Computed values

| crystal | functional | remark | W$_{sep}$ [J m⁻²] |
|---|---|---|---|
| TaN(11-20) (P-6m2)/orthorhombic Ca$_{3}$VN$_{3}$(010) | r2SCAN+rVV10 | this method failed a lab check: work of separation | 2.41 |